{"formula": "tantalum tungsten molybdenum nitride (TaW2MoN4)", "sg": "P-3m1, #164", "xc": "MACE-MPA-0 (machine-learned potential)", "lowest q = 0 optical phonon frequency ν_opt (minus sign if imaginary) [cm-1]": 77.00}